Computed values

Q: What does PBEsol at r2SCAN's lattice give for W on Hf's site next to interstitial H in HfZrO4 in Pc (polar orthorhombic phase, Hf and Zr in alternate (001) planes, charge 0, C1 symmetry, local vibrational mode: the 3rd highest of 3)?
A: The harmonic frequency ω is 1145 cm⁻¹.

Q: What does RPBE on r2SCAN geometries give for substitutional Rh on the C site in W2C in P-31m, no. 162 (lowest-energy inequivalent site, rich limits bounded by the elemental phases or spontaneous vacancy formation, competing compounds not considered) (remark: not checked against measurements)?
A: The Rh impurity formation energy in the W-rich limit, referenced to bulk Rh is 4.07 eV and the Rh impurity formation energy in the C-rich limit, referenced to bulk Rh is 4.18 eV.

Q: What does transition-state theory on HSE06-D3(BJ)//r2SCAN+rVV10 give for the ligand transfer F* + Ga(NMe2)3 → NMe2* + GaF(NMe2)2, which hands NMe2 to a top Al atom (originally bonded to 4 F and 2 O) on non-crystalline AlOF (surface unit cell of 1.39 nm²) (remark: r2SCAN+rVV10 missed its lab check on barriers; a higher saddle may lie on the way; a lower path may exist; one site of one small amorphous model; the barrier may be largely the molecule's release from another site; the starting site has a lower form)?
A: The log10 k (k in s⁻¹) at 150 °C, starting from the adsorbed state is -28.4, the log10 k (k in s⁻¹) at 250 °C, starting from the adsorbed state is -20.8 and the log10 k (k in s⁻¹) at 350 °C, starting from the adsorbed state is -15.6.

Q: What does LAK on r2SCAN geometries give for an O atom (neighbours Zn at 1.93 Å (which has 4 O), Zn at 1.97 Å (3 O), In at 2.21 Å (5 O), In at 2.49 Å (5 O); 2.77 Å from the defect) at an O vacancy with one H 2.2 Å away (charge -1; as H on metal; the missing O was bonded to 2 In and 1 Zn; the metals nearest to the vacant site are In at 1.6 Å, In at 1.8 Å, Zn at 2.3 Å, In at 3.2 Å and In at 3.3 Å) in indium zinc oxide (amorphous, 1 In per 1 Zn) (remark: such values missed their lab check; a learned potential made the glass; the structure isn't a minimum in HSE06; it may ionize in a larger cell; metals trap two of the electrons, and in HSE06 such forms are almost never as stable as charge +1)?
A: The C_Q(¹⁷O) is 2.56 MHz and the asymmetry parameter η of the electric field gradient tensor is 0.22.

Q: What does PBEsol on HSE06 geometries give for the complex formed by substitutional Hf on the Si site and substitutional Ge on the Si site in α-quartz SiO2 (charge -1, spin 1/2, about C1 symmetry, nucleus: Si with 4 O at 1.59 to 1.63 Å, 3.08 Å from the atom with the most spin) (remark: a lower, rearranged state exists)?
A: The spin density integrated over the atom's Voronoi cell is 0.005 electrons.

Q: What does optB88-vdW//rev-vdW-DF2 give for N2O* decomposition to NO* and N* on the (111) face of rhodium carrying 1.9 acetylacetonate groups per square nanometer (1.57 nm² cell, acac: acetylacetonate) (remark: the same calculation in rev-vdW-DF2 missed its lab check on clean surfaces' barriers; the clean surface's cell may differ in width)?
A: The transition-state destabilisation relative to the clean surface, both energies referenced to the gas (positive = less stable) is -0.01 eV.

Task: estimate the r2SCAN with semicore states result for an O atom (bonded to 5 In at 2.12 to 2.62 Å) in indium zinc oxide (amorphous, 5 In per 1 Zn) (non-defective cell, melt-quench realization 4) (remark: such values missed their lab check; a learned potential made the glass).
Answer: C_Q(¹⁷O) 3.72 MHz

Task: estimate the hybrid DFT (HSE06) result for substitutional Sc on the Ge site in α-quartz GeO2 (using elemental reference phases for the atomic chemical potentials) (remark: a hybrid suits this metal reservoir poorly; not checked against measurements).
Answer: formation energy for E_F in the middle of the band gap -2.43 eV, ground-state defect charge for E_F − E_V = E_g/2 -1 e, E_form at the VBM (q = +1) -3.01 eV and E_form at the VBM (q = -1) 0.36 eV

Q: What does r2SCAN+rVV10 on rev-vdW-DF2 geometries give for an ordered monolayer of the thiol C2H6S (R-SH → RS* + ½ H2, R = ethyl) on bare NiAl(110) surface (4.33 molecules/nm², 1 per cell) (remark: this kind of calculation missed its lab check; such changes were mostly too negative)?
A: The ΔΦ is -1.33 eV.

Task: estimate the DD-PBE0 on HSE06 geometries result for the complex formed by substitutional Fe on the Ga site and substitutional Be on the Ga site in wurtzite GaN in P63mc, no. 186 (charge 0, spin 3, about C1 symmetry, nucleus: Ga with 4 N at 1.95 Å, 3.17 Å from the atom with the most spin) (remark: a state with opposed spins is lower; not HSE06's ground state).
Answer: nuclear quadrupole coupling constant (NQCC) of gallium-69 3.27 MHz and spin density integrated over the atom's Voronoi cell 0.009 electrons

Q: What does LAK on r2SCAN geometries give for an In atom (bonded to 5 O; 3.70 Å from the defect) at an O vacancy (charge +2; the missing O was bonded to 1 In and 2 Ga; nearest metals Ga at 1.7 Å, Ga at 2.2 Å, In at 2.3 Å, Zn at 3.1 Å and In at 3.3 Å) in amorphous In-Ga-Zn-O (In:Ga:Zn = 2:1:1) (remark: such values missed their lab check, which had only other elements; a learned potential made the glass; includes a lasting rearrangement of the glass)?
A: The quadrupole coupling constant C_Q of ¹¹⁵In is 122 MHz.

Q: What does r2SCAN ΔSCF on r2SCAN+rVV10 geometries give for a Br atom (in Br3Ti; bonded to Ti; accepting an H bond from O) of the adsorbed product of the step O-H* + TiBr4 → O-TiBr3* + HBr on OH-terminated anatase TiO2(001) (4.7 terminal OH nm⁻²) (adsorbed at a surface density of 0.78 × 10¹⁴ per cm²) (remark: not checked against measurements; the real surface's full reconstruction is left out; the product may have lower forms)?
A: The Br 3d5/2 XPS chemical shift referenced to the Br atom bonded to Ti in the free TiBr4 molecule is -1.46 eV, the Br 3d5/2 CLS in the initial-state approximation, relative to Br bonded to Ti in isolated TiBr4 molecules is -0.41 eV and the final-state component ΔE_final of the Br 3d5/2 shift from Br bonded to Ti in TiBr4 gas is -1.05 eV.

Task: estimate the r2SCAN-D4//ωB97X-D3(BJ) result for the gas-phase abstraction MoHCp(CO)3 + CH3 → MoCp(CO)3 + CH4 (remark: the same calculation in ωB97M-V missed its lab check on activation energies).
Answer: enthalpy of activation at 298 K (doublet pathway, from separated reactants) -6.3 kJ mol⁻¹

Task: estimate the DFT (r2SCAN) result for the (210) surface plane of SrO in Fm-3m, no. 225 (bulk cleaved between layers separated by 1.15 Å, 16.2 Å slab with Sr and O in each outermost layer, after relaxation in the 1×1 cell, Sr lying 1.18 Å inward of the outermost atom) (remark: may depend on the slab's thickness).
Answer: outward relaxation relative to the bulk-terminated position -0.10 Å, lateral displacement relative to the bulk-terminated position 0.03 Å, partial charge from Bader analysis 1.51 e and d_min(Sr-O) 2.36 Å

Q: What does r2SCAN+rVV10 on rescaled rev-vdW-DF2 geometries give for niobium substituting for a single nickel atom 0.7 Å beneath the nickel-terminated (100) surface of delta-Ni2Si (axis convention b < a < c) (remark: the same calculation in rev-vdW-DF2 missed its lab check on pure metals; a host atom moved far off its site; reference state: a whole plane shifted sideways, so it may depend on the slab's size)?
A: The E_segr from a like site at 3.8 Å depth to this site (negative if exothermic) is -0.03 eV.

Task: estimate the rev-vdW-DF2 result for the band of the antisymmetric N-H stretch of hydrogen-bonded NH2 bonded to Si (2 modes per cell) at the reacting site before the step N-H* + SiMe3(NMe2) → N-SiMe3* + HNMe2 on (10-10) face of beta-Si3N4 carrying 4.5 NH2 sites and 4.5 NH sites per nm² (1.3 nm² supercell) (remark: such values missed their lab check in r2SCAN+rVV10).
Answer: intensity-weighted ⟨ν̃_harm⟩ 3420 cm⁻¹

Q: What does r2SCAN+rVV10 give for the band of the C-H stretch of CH3 bonded to N (mixed with the antisymmetric C-H stretch of CH3 bonded to N; the higher in wavenumber of 2 such; one mode per cell) at the reacting site after the step HfCp(NMe2)3 → Hf(C5H5)(NMe2)2* + NMe2* on clean Si(100)-p(2×2) with buckled dimers (1.2 nm² supercell) (remark: the product may have lower forms)?
A: The mean internuclear distance r of the bonds taking part in the stretch is 1.099 Å, the longitudinal interatomic force constant (Cartesian IFC) of the bond is 28.0 eV/Å² and the share of the assigned vibration in the band is 58 %.

Task: estimate the r2SCAN with a full core hole result for an O atom (neighbours Ga at 1.84 Å (which has 4 O), Ga at 1.87 Å (5 O), Ga at 1.89 Å (6 O)) in amorphous In-Ga oxide (In:Ga = 1:2) (defect-free, quenched sample 6, 1 eV broadening, energy scale calibrated to ZnO's measured peak) (remark: not checked against measurements; a learned potential made the glass).
Answer: O K-edge XAS peak cross-section (1st of 2 peaks) 1.47 Mb and O K-edge XAS peak cross-section (peak 2 of 2) 1.02 Mb

Q: What does r2SCAN-D4//ωB97X-D3(BJ) give for the reactant complex of the gas-phase ligand exchange Ni(EtCp)2 + Al(CH3)3 → Ni(EtCp)(CH3) + Al(EtCp)(CH3)2 (spin multiplicity 3) (remark: not checked against measurements)?
A: The ΔH_298 with respect to the isolated reactants is -45.9 kJ mol⁻¹.

Q: What does HSE06 at r2SCAN's lattice give for the complex formed by an interstitial H atom and an O vacancy in tetragonal TiSrO3 in I4/mcm, no. 140 (charge +1, Cs but nearly C2v symmetry, local vibrational mode: the highest of 3) (remark: the perfect host has unstable modes in r2SCAN; the H fills the vacancy; rough, as the stretch pulls hard on its neighbours)?
A: The harmonic wavenumber for a supercell of 70 lattice sites with single-k-point sampling is 1249 cm⁻¹.

Q: What does TASK give for an N vacancy near the interface of SiO2 on GaN(1-100) (4.4 Å into the GaN from interface 1, at a site bonded to 4 Ga) (remark: one site in one model; shallow levels aren't counted)?
A: The stable charge state at the VBM of GaN is 1 e and the stable charge q at the GaN conduction-band edge Fermi level position is -1 e.

Q: What does RPBE//rev-vdW-DF2 give for CF adsorbed on Ru(0001) precovered with 5.9 I per nm² (1.02 nm² cell) (remark: the same calculation in rev-vdW-DF2 missed its lab check on clean surfaces)?
A: The formation energy E_f with respect to gaseous CH4, HF and H2 is 2.17 eV and the change in E_ads with respect to the pristine surface (positive = less strongly bound) is 0.59 eV.

Task: estimate the ωB97M-V//r2SCAN+rVV10 result for the reaction Y(OCH3)2* + F* → Y vacancy + YF(OCH3)2(g) at a top Y atom (originally bonded to 8 F) on YF3(010) (1.66 nm² cell) (remark: not checked against measurements).
Answer: etch product desorption energy 6.79 eV

Task: estimate the hybrid DFT (HSE06) result for Cl on O's site in amorphous InGaZnO4 of low density (4.75 g/cm³) (at an O site originally bonded to Zn at 1.95 Å, Zn at 2.00 Å, Zn at 2.05 Å, In at 2.06 Å) (remark: a learned potential made the glass; not checked against measurements; one site in one model; includes a lasting rearrangement of the glass).
Answer: ΔE for filling V_O with ½Cl2 (q = 0 → +1, E_F = E_CBM, negative if favorable) -2.03 eV and ΔE for filling V_O with ½Cl2 (q = +2 → +1, E_F = E_CBM, negative if favorable) -2.36 eV